Computed values

[TASK] interstitial O near the interface of monoclinic HfO2(001) on amorphous SiO2, 5.1 Å into the monoclinic HfO2 from interface 2, bonded to 3 Hf + 1 O at charge +2, bonded to 3 Hf at charge -2 (remark: one site in one model; a metastable level in HSE06; the defect moves or rebonds away from this site; the same calculation in HSE06 missed its lab check): transition level above valence band of monoclinic HfO2 (+1/0) = 0.37 eV, transition level above valence band of monoclinic HfO2 (0/-1) = 1.29 eV, transition level above valence band of monoclinic HfO2 (-1/-2) = 0.90 eV